Task: estimate the DD-PBE0 on HSE06 geometries result for the complex formed by substitutional Y on the Al site and substitutional Ca on the Al site in corundum (alumina) (charge 0, spin 1/2, about C1 symmetry, nucleus: O with 4 Al at 1.85 to 1.99 Å, 2.54 Å from the atom with the most spin).
Answer: isotropic ¹⁷O hyperfine coupling a -7.79 MHz, axial ¹⁷O hyperfine coupling b (A∥ = a + 2b) -8.16 MHz, quadrupole coupling eQVzz/h of ¹⁷O 1.93 MHz and net spin on the atom (in its Voronoi cell) 0.043 electrons

Q: What does HSE give for substitutional W on the Zr site in monoclinic zirconia (charge +1, spin 1/2, about C1 symmetry, nucleus: O with 1 W at 1.95 Å and 2 Zr at 2.13 to 2.24 Å, 1.95 Å from the atom with the most spin)?
A: The isotropic ¹⁷O hyperfine coupling a is 0.37 MHz, the axial ¹⁷O hyperfine coupling b (A∥ = a + 2b) is -5.23 MHz, the quadrupole coupling eQVzz/h of ¹⁷O is -2.76 MHz, the field-gradient asymmetry η is 0.40, the net spin on the atom (in its Voronoi cell) is 0.032 electrons and the net p spin on the atom (in its PAW sphere) is 0.009 electrons.

Q: What does DD-PBE0 on HSE06 geometries give for substitutional Ir on the Hf site in m-hafnium oxide (charge +2, spin 3/2, about C1 symmetry, nucleus: O with 1 Ir at 1.95 Å and 3 Hf at 2.28 to 2.57 Å, 1.95 Å from the atom with the most spin) (remark: the ground state is unsure)?
A: The isotropic ¹⁷O hyperfine coupling a is -6.28 MHz, the axial ¹⁷O hyperfine coupling b (A∥ = a + 2b) is 6.52 MHz, the quadrupole coupling eQVzz/h of ¹⁷O is -4.59 MHz and the net spin on the atom (in its Voronoi cell) is 0.223 electrons.